DFT results

Q: What does revTPSS give for Fe5Ge in P-3m1?
A: The electronic density of states near the Fermi level (within about 0.2 eV) is 0.800 states/eV per atom, the spin polarization near E$_F$ is -30.77 % and the maximum atom-resolved spin moment is 2.488 μ_B.

Task: estimate the DFT-HSE06 result for ScHf2N3 in P-3m1.
Answer: elastic tensor component C$_{33}$ 486.2 GPa, elastic tensor component C$_{44}$ 192.3 GPa, Poisson's ratio (Voigt–Reuss–Hill average) 0.214, longitudinal wave velocity of the polycrystalline aggregate 6.857 km s⁻¹, transverse sound velocity v$_t$ of the polycrystalline aggregate 4.135 km s⁻¹ and Debye temperature from elastic constants 603.9 K

Q: What does SevenNet-0 (machine-learned potential) give for Au$_2$Ga$_2$MgSr in P-3m1, No. 164?
A: The formation energy is -0.59 eV per atom.

Q: What does HSE06+D3(BJ) give for InGa3Se4I4 in P1 (remark: doubtful)?
A: The conduction-band effective mass is 0.37 m_e.

Q: What does DFT-r2SCAN give for PbSi3 in P-4m2 (on the lattice of SnSi3)?
A: The average distance from each atom to its closest neighbor is 2.429 Å and the mean Pb-site bond distance (CN = 4) is 2.591 Å.

Task: estimate the DFT-r2SCAN result for Be$_3$PbSSe$_2$Te in Cm, No. 8 (remark: doubtful).
Answer: directionally averaged hole effective mass (harmonic mean) 0.614 m_e

Task: estimate the HSE12 result for K2TeBr3Cl3 in Cm (on the lattice of Rb2TeBr3Cl3).
Answer: calculated VBM–CBM gap 3.50 eV

Q: What does optB88-vdW give for CaPbScIn in F-43m?
A: The lowest optical-branch frequency at the BZ center (negative for an imaginary mode) is 93.17 1/cm.

Q: What does DFT-PBEsol give for MgHg2ZnS4 in P3m1?
A: The elastic tensor component C$_{13}$ is 45.18 GPa, the elastic tensor component C$_{33}$ is 106.5 GPa, the elastic tensor component C$_{44}$ is 16.06 GPa, the Poisson's ratio (Voigt–Reuss–Hill average) is 0.364, the longitudinal wave velocity of the polycrystalline aggregate is 3.945 km s⁻¹ and the transverse sound velocity v$_t$ of the polycrystalline aggregate is 1.824 km s⁻¹.

Task: estimate the DFT-r2SCAN result for ScTaO4 in I-4m2 (-1.5% uniaxial strain along [001]).
Answer: lowest optical-branch frequency at the BZ center (negative for an imaginary mode) 101.7 1/cm, average κ$_L$ at 300 K 14.63 W/m·K, κ$_L$ (⊥ c, 300 K) 19.57 W/m·K, c-axis lattice thermal conductivity at 300 K 4.753 W/m·K and isotropic average of the lattice thermal conductivity tensor at 300 K in the absence of isotopic disorder 14.64 W/m·K

Task: estimate the DFT-HSE06 result for BiKO$_6$Ti$_2$ in P4mm, No. 99 (remark: doubtful: it relaxed to a cell whose proportions differ from the given one's by over 8%).
Answer: calculated VBM–CBM gap 3.96 eV
Measurements on K0.5Bi0.5TiO3 (alloy, P4mm) find an optical gap of 3.01 eV (ceramic, direct, UV-visible).

Q: What does SOGGA give for CaGa2Sb2O7 in R32 (remark: doubtful: it includes the strain energy of another functional's geometry)?
A: The formation energy is -1.85 eV per atom.

Task: estimate the DFT-r2SCAN result for Nb$_3$O$_{12}$Ta$_3$Zr$_2$ in P1, No. 1.
Answer: directionally averaged hole effective mass (harmonic mean) 2.600 m_e, ω$_{max}$(Γ) of the simulation cell 778.5 1/cm and formation energy referenced to the R-3 phases of ZrNb$_3$O$_6$ and ZrTa$_3$O$_6$ -3.902 meV atom⁻¹

Task: estimate the r2SCAN+D3(BJ)-ATM result for ordered Al$_{0.75}$Ga$_{0.25}$O in C2, No. 5.
Answer: V/N 12.7 Å^3/atom

Task: estimate the DFT (LDA) result for L10 MnPd in P4/mmm, No. 123 (uniaxial ε_[001] = +3%, ε$_⊥$ = 0).
Answer: electronic density of states near the Fermi level (within about 0.4 eV) 0.526 states/eV per atom and maximum atom-resolved spin moment 3.645 μ_B
As measured, unstrained MnPd (CuAuI type, P4/mmm) has an ordered moment of 4.4 μB (for Mn, 298 K, neutron diffraction).

Task: estimate the optB88-vdW result for Ca$_2$Cu$_3$ in Immm, No. 71.
Answer: electronic density of states near the Fermi level (within about 0.2 eV) 0.519 states/eV per atom